Calculated properties

Within BEEF-vdW on rescaled rev-vdW-DF2 geometries, one W atom filling a single Al vacancy 2.1 Å beneath the Al/Co-terminated (110) facet of CoAl (remark: the same calculation in rev-vdW-DF2 missed its lab check on pure metals) is found to have a W_Al defect formation energy with chemical potentials from solid W and solid Al of 1.10 eV and a ΔE_seg (this site minus the equivalent site at 4.1 Å depth) of -0.54 eV.